Simulation summary

* B1 AsSc: r2SCAN+rVV10 bulk elastic modulus 94 GPa
* Y8Sc18AlN27 [P3m1], (11-21) surface: DFT (r2SCAN) (remark: may be polar) surface formation energy 2.24 J/m²
* orthorhombic F<sub>3</sub>Y, interstitial Ni atom (Ni<sub>i</sub>): the study of a defect (r2SCAN, against HSE06's band edges) defect formation enthalpy at mid-gap E<sub>F</sub> under the growth conditions most favourable to the defect 2.80 eV, interstitial formation energy at mid-gap (elemental reference) 2.80 eV
* Li3Mn(IO3)6 [P-1]: DFT (r2SCAN) calculated density 4.65 g/cm³, energy above the convex hull of competing phases 42 meV/atom, E<sub>coh</sub> 3.18 eV atom⁻¹
* Na2HoMoO4(PO4) [Ibca]: DFT (r2SCAN) calculated density 4.19 g/cm³, energy above the convex hull of competing phases 21 meV/atom
* monoclinic GePt<sub>5</sub> [No. 12], interstitial F atom (F<sub>i</sub>): DFT (LDA) change in total magnetic moment of the cell on adding one F atom 0.00 Bohr magnetons
* tetragonal CeGeTi [No. 139]: DFT (r2SCAN) largest atomic magnetic moment 1.16 Bohr magnetons, magnetisation μ<sub>0M</sub> 0.51 T, absolute spin polarisation at the Fermi level 66 %, FM stabilisation energy against the most favourable competing order 44 meV per magnetic atom
* BaGa2Te2Se2 [Cccm], (001) surface: r2SCAN+rVV10 surface formation energy 0.46 J/m²
* trigonal Ge<sub>2</sub>O<sub>6</sub>Zr [No. 162]: r2SCAN+rVV10 calculated density 5.91 g/cm³, energy above the convex hull of competing phases 40 meV/atom, E<sub>coh</sub> 5.98 eV atom⁻¹
* orthorhombic AsGe<sub>3</sub>KP<sub>2</sub> [No. 26]: r2SCAN+rVV10 calculated density 3.66 g/cm³, energy above the convex hull of competing phases 14 meV/atom, E<sub>coh</sub> 3.57 eV atom⁻¹
* orthorhombic InN<sub>4</sub>Zr<sub>6</sub> [No. 63]: DFT (r2SCAN) calculated density 7.27 g/cm³, energy above the convex hull of competing phases 87 meV/atom, E<sub>coh</sub> 6.52 eV atom⁻¹, DOS at the Fermi level 0.42 per eV per atom
* wurtsalt N<sub>2</sub>ZnZr: mBJ calculated minimum direct gap minus fundamental gap with the modified Becke–Johnson potential 0.59 eV